Computed values

a (010)-oriented monoclinic SnGeSTe surface (Cm) (6.3 Å film) was studied in BLYP (remark: doubtful: it includes the strain energy of another functional's geometry), where its surface energy σ equals 0.15 J m-2.
a (11-20)-oriented trigonal InGaAlAs₃ surface (P3m1) (6.2 Å film) was studied in PET-OMAD-S (machine-learned potential), where its surface energy σ equals 0.64 J m-2.
Within rSCAN, a (100)-oriented orthorhombic GeSiO₄ surface (Cmmm) (15.3 Å film) (remark: doubtful: it includes the strain energy of another functional's geometry) is found to have a surface energy σ of 1.40 J m-2.
The (111) surface of AgSn2 (Fm-3m) (15.7 Å film) was studied in optB86b-vdW (remark: doubtful: it includes the strain energy of another functional's geometry), where its surface energy σ equals 0.64 J m-2.
Within r2SCAN+SOC, a (110)-oriented tetragonal LaB₅C surface (P4mm) (14.7 Å film) (remark: doubtful: it includes the strain energy of another functional's geometry) is found to have a surface energy σ of 1.95 J m-2.
The (11-20) surface of TaS (P-6m2) (4.9 Å film) was studied in GGA-PBE, where its surface energy σ equals 0.90 J m-2.
a (100)-oriented tetragonal LaRu₂As₂ surface (I4/mmm) (6.3 Å film) was studied in GGA-PBEsol, where its surface energy σ equals 1.70 J m-2.
Within GGA-PBE, a (001)-oriented tetragonal TiNbN₂ surface (I4₁/amd) (6.4 Å film) (remark: doubtful: it includes the strain energy of another functional's geometry) is found to have a surface energy σ of 1.33 J m-2.
Within GGA-PBEsol, a (10-10)-oriented trigonal NbW₂ surface (P-3m1) (15.6 Å film) is found to have a surface energy σ of 3.65 J m-2.
Within SCAN, a (110)-oriented tetragonal magnesium tungstate surface (I4₁/amd) (9.5 Å film) (remark: doubtful: it includes the strain energy of another functional's geometry) is found to have a surface energy σ of 0.67 J m-2.
The (11-20) surface of B2AsSb (P3m1) (3.6 Å film) was studied in GGA-PBEsol (remark: doubtful: it includes the strain energy of another functional's geometry), where its surface energy σ equals 0.95 J m-2.
a (100)-oriented monoclinic AuAl surface (P2₁/m) (6.4 Å film) was studied in GGA-PBE, where its surface energy σ equals 1.02 J m-2.
The (010) surface of WGeSi (Cmcm) (12.1 Å film) was studied in GGA-PBE, where its surface energy σ equals 1.81 J m-2.
Within GGA-PBE, a (110)-oriented tetragonal lithium cobalt oxide surface (P4/mmm) (6.3 Å film) is found to have a surface energy σ of 0.29 J m-2.
a (100)-oriented monoclinic LiAg₃Cl₄ surface (C2/m) (19.1 Å film) was studied in LDA (VWN) (remark: doubtful: it includes the strain energy of another functional's geometry), where its surface energy σ equals 0.25 J m-2.
Within GGA-PBEsol, a (11-20)-oriented rhombohedral B₂NP surface (R3m) (7.2 Å film) is found to have a surface energy σ of 0.73 J m-2.